DFT results

formula, symmetry, theory, mean distance from Cs to its 9 nearest neighbours [Å], mean distance from Rb to its 9 nearest neighbours [Å]
ordered Cs0.25Rb0.75PbI3, Pm, PBEsol, 3.927, 3.852